Simulation summary

trigonal FFeK2S2 (P-3m1) by r2SCAN meta-GGA => per-atom electron population of the occupied K(3p) states 6.0, occupied K 3p band center relative to the valence band maximum -13.81 eV, per-atom electron population of the occupied Fe(3d) states 6.1, occupied Fe 3d band center relative to the valence band maximum -4.38 eV, per-atom electron population of the occupied S(3p) states 5.0, occupied S 3p band center relative to the valence band maximum -2.32 eV
rhombohedral N8Sc3TaZr4 (R-3m) by r2SCAN meta-GGA => per-atom electron population of the occupied Sc(3d) states 1.5, mean energy of the filled scandium 3d states measured from the Fermi level -4.26 eV, per-atom electron population of the occupied Zr(4d) states 2.4, mean energy of the filled zirconium 4d states measured from the Fermi level -4.37 eV, per-atom electron population of the occupied Ta(5d) states 3.1, mean energy of the filled tantalum 5d states measured from the Fermi level -4.56 eV
Y2As (Pnma) by r2SCAN+rVV10 => per-atom electron population of the occupied Y(4d) states 2.1, mean energy of the filled yttrium 4d states measured from the Fermi level -1.71 eV, per-atom electron population of the occupied As(4s) states 1.5, mean energy of the filled arsenic 4s states measured from the Fermi level -11.14 eV, per-atom electron population of the occupied As(4p) states 3.9, mean energy of the filled arsenic 4p states measured from the Fermi level -3.22 eV
AgHgRhF6 (P-31c) by r2SCAN meta-GGA => per-atom electron population of the occupied F(2p) states 5.6, occupied F 2p band center relative to the valence band maximum -4.65 eV
CsEuTe3O8 (P-1) by r2SCAN meta-GGA => per-atom electron population of the occupied Te(5s) states 1.3, occupied Te 5s band center relative to the valence band maximum -8.08 eV, per-atom electron population of the occupied Te(5p) states 1.9, occupied Te 5p band center relative to the valence band maximum -4.21 eV, per-atom electron population of the occupied O(2p) states 5.0, occupied O 2p band center relative to the valence band maximum -2.47 eV
triclinic C14H18Fe (P-1) by r2SCAN+rVV10 => per-atom electron population of the occupied Fe(3d) states 6.7, occupied Fe 3d band center relative to the valence band maximum -1.55 eV, per-atom electron population of the occupied C(2p) states 3.2, occupied C 2p band center relative to the valence band maximum -6.82 eV, per-atom electron population of the occupied H(1s) states 0.6, occupied H 1s band center relative to the valence band maximum -6.58 eV
orthorhombic Cu5Sr2Zn5 (Pmmm) by r2SCAN meta-GGA => per-atom electron population of the occupied Cu(3d) states 9.8, mean energy of the filled copper 3d states measured from the Fermi level -3.11 eV, per-atom electron population of the occupied Zn(3d) states 10, mean energy of the filled zinc 3d states measured from the Fermi level -7.55 eV
monoclinic C21H17NO (P21) by r2SCAN+rVV10 => per-atom electron population of the occupied N(2p) states 3.1, occupied N 2p band center relative to the valence band maximum -4.35 eV
MgRh3Si7 (R-3c) by r2SCAN meta-GGA => per-atom electron population of the occupied Rh(4d) states 8.4, mean energy of the filled rhodium 4d states measured from the Fermi level -3.67 eV, per-atom electron population of the occupied Si(3p) states 2.7, mean energy of the filled silicon 3p states measured from the Fermi level -4.50 eV
tetragonal Ga4La2Pd3Zn (P-4m2) by r2SCAN meta-GGA => per-atom electron population of the occupied Zn(3d) states 9.9, mean energy of the filled zinc 3d states measured from the Fermi level -7.40 eV, per-atom electron population of the occupied Ga(4s) states 1.2, mean energy of the filled gallium 4s states measured from the Fermi level -6.43 eV, per-atom electron population of the occupied Ga(4p) states 2.2, mean energy of the filled gallium 4p states measured from the Fermi level -2.49 eV
orthorhombic Au5Ca3Ga6 (Pmmn) by r2SCAN meta-GGA => per-atom electron population of the occupied Au(5d) states 9.6, mean energy of the filled gold 5d states measured from the Fermi level -5.23 eV, per-atom electron population of the occupied Ga(4s) states 1.4, mean energy of the filled gallium 4s states measured from the Fermi level -6.46 eV, per-atom electron population of the occupied Ga(4p) states 2.5, mean energy of the filled gallium 4p states measured from the Fermi level -3.30 eV
monoclinic Br4OTaTl (C2) by r2SCAN+rVV10 => per-atom electron population of the occupied Tl(6s) states 1.9, occupied Tl 6s band center relative to the valence band maximum -3.56 eV, per-atom electron population of the occupied Tl(6p) states 0.6, occupied Tl 6p band center relative to the valence band maximum -2.61 eV, per-atom electron population of the occupied Ta(5d) states 2.7, occupied Ta 5d band center relative to the valence band maximum -3.71 eV
Y6TiBi2 (P-62m) by r2SCAN+rVV10 => per-atom electron population of the occupied Y(4d) states 2.0, mean energy of the filled yttrium 4d states measured from the Fermi level -1.30 eV, per-atom electron population of the occupied Ti(3d) states 2.9, mean energy of the filled titanium 3d states measured from the Fermi level -0.73 eV, per-atom electron population of the occupied Bi(6s) states 1.6, mean energy of the filled bismuth 6s states measured from the Fermi level -11.24 eV
Rb3Ti3P7S25 (P63) by r2SCAN+rVV10 => per-atom electron population of the occupied Rb(4p) states 6.0, occupied Rb 4p band center relative to the valence band maximum -10.10 eV, per-atom electron population of the occupied Ti(3d) states 2.6, occupied Ti 3d band center relative to the valence band maximum -2.40 eV, per-atom electron population of the occupied P(3p) states 2.8, per-atom electron population of the occupied S(3p) states 4.5
monoclinic CeO6Ti2 (C2/c) by r2SCAN meta-GGA => per-atom electron population of the occupied Ce(5d) states 1.3, occupied Ce 5d band center relative to the valence band maximum -2.90 eV, per-atom electron population of the occupied Ce(4f) states 0.8, occupied Ce 4f band center relative to the valence band maximum -1.39 eV, per-atom electron population of the occupied Ti(3d) states 1.9, occupied Ti 3d band center relative to the valence band maximum -2.88 eV
tetragonal BePa2Pt4Si3 (P-4m2) by r2SCAN meta-GGA => per-atom electron population of the occupied Si(3p) states 2.7, mean energy of the filled silicon 3p states measured from the Fermi level -4.36 eV
tetragonal MnN4WZn2 (I-42m) by r2SCAN meta-GGA => per-atom electron population of the occupied Zn(3d) states 9.9, occupied Zn 3d band center relative to the valence band maximum -6.83 eV, per-atom electron population of the occupied Mn(3d) states 5.2, occupied Mn 3d band center relative to the valence band maximum -2.71 eV, per-atom electron population of the occupied W(5d) states 3.6, occupied W 5d band center relative to the valence band maximum -5.08 eV
triclinic Ca4O11Ti4 (P1) by r2SCAN+U => per-atom electron population of the occupied Ti(3d) states 2.0, occupied Ti 3d band center relative to the valence band maximum -5.14 eV, per-atom electron population of the occupied O(2p) states 5.1, occupied O 2p band center relative to the valence band maximum -4.78 eV
triclinic C7H11N3O3 (P-1) by r2SCAN+rVV10 => per-atom electron population of the occupied N(2p) states 3.2, occupied N 2p band center relative to the valence band maximum -6.00 eV
rhombohedral AuCoRh2Sc4 (R-3m) by r2SCAN meta-GGA => per-atom electron population of the occupied Sc(3d) states 1.8, mean energy of the filled scandium 3d states measured from the Fermi level -2.24 eV, per-atom electron population of the occupied Co(3d) states 7.8, mean energy of the filled cobalt 3d states measured from the Fermi level -2.02 eV, per-atom electron population of the occupied Rh(4d) states 8.4, mean energy of the filled rhodium 4d states measured from the Fermi level -2.70 eV
orthorhombic Co2Ga8Ni (Cmmm) by r2SCAN meta-GGA => per-atom electron population of the occupied Co(3d) states 8.0, mean energy of the filled cobalt 3d states measured from the Fermi level -1.95 eV, per-atom electron population of the occupied Ni(3d) states 8.8, mean energy of the filled nickel 3d states measured from the Fermi level -2.75 eV, per-atom electron population of the occupied Ga(4s) states 1.1, mean energy of the filled gallium 4s states measured from the Fermi level -6.81 eV
Chevrel phase CaMo6Se8 by r2SCAN meta-GGA => per-atom electron population of the occupied Mo(4d) states 5.2, mean energy of the filled molybdenum 4d states measured from the Fermi level -2.46 eV, per-atom electron population of the occupied Se(4p) states 4.5, mean energy of the filled selenium 4p states measured from the Fermi level -3.39 eV
triclinic AgCl4Tc (P-1) by r2SCAN+rVV10 => per-atom electron population of the occupied Ag(4d) states 9.9, occupied Ag 4d band center relative to the valence band maximum -1.75 eV, per-atom electron population of the occupied Tc(4d) states 5.4, occupied Tc 4d band center relative to the valence band maximum -3.04 eV, per-atom electron population of the occupied Cl(3p) states 5.4, occupied Cl 3p band center relative to the valence band maximum -2.74 eV
hexagonal C2Hf4InTe (P-6m2) by r2SCAN meta-GGA => per-atom electron population of the occupied Hf(5d) states 3.0, per-atom electron population of the occupied In(5s) states 1.2, mean energy of the filled indium 5s states measured from the Fermi level -5.45 eV, per-atom electron population of the occupied In(5p) states 2.2, mean energy of the filled indium 5p states measured from the Fermi level -2.47 eV, per-atom electron population of the occupied C(2p) states 3.3